DFT results

## a-SiO2/largely crystalline HfO2 stack with a dipole layer of 75% Sr/25% Mo oxide
r2SCAN with HSE06's opening results
remark: a learned potential made the glass
theoretical slab E_g: 3.585 eV

## a-SiO2/largely crystalline HfO2 stack with a dipole layer of 50% Al/50% W oxide
r2SCAN with HSE06's opening results
remark: a learned potential made the glass
theoretical slab E_g: 4.000 eV

## amorphous SiO2/largely crystalline HfO2 with an oxide layer of 50% Be and 50% Ra
r2SCAN with HSE06's opening results
remark: a learned potential made the glass
theoretical slab E_g: 4.794 eV

## amorphous SiO2/largely crystalline HfO2 with an oxide layer of 75% V and 25% Sn
r2SCAN with HSE06's opening results
remark: a learned potential made the glass
theoretical slab E_g: 2.940 eV